Computed values

Compound, Functional, E_final − E_initial for the jump [eV], E_mig [eV]
"O→S_O hop of S across Si⁴⁺ in a-SiO2 (model A, site 144, θ(Si–O–Si) = 174°, 131°)", PET-MAD (a learned potential), -2.35, 0.0256
"Ge diffusion step at the Si(110)-SiO2 interface (model D, entry 51, path Si1+ → Si1+ → O, Si-Si = 2.46 Å, Si-O-Si = 149 deg)", PET-MAD (a learned potential), -0.283, 0.759
"O–Si(IV)–O jump of oxygen in a-SiO2 (model A, site 1, ∠Si–O–Si = 119°, 138°)", HSE06, 0.190, 2.36
"B atom diffusing along Si(0)–Si(II)–O at the model B (001) Si–SiO2 interface (entry 70, 2.42 Å Si–Si bond, 168° Si–O–Si angle)", PET-MAD (a learned potential), -0.880, 1.69